Simulation summary

A (001) slab of InLa4Rh in C2/c, No. 15 (d_slab = 11.2 Å) was studied in r2SCAN+SOC, where its vacuum work function equals 2.67 eV.
Within r2SCAN meta-GGA, a (001) slab of CrNi2 in I4/mmm, No. 139 (d_slab = 10.7 Å) is found to have a vacuum work function of 4.43 eV.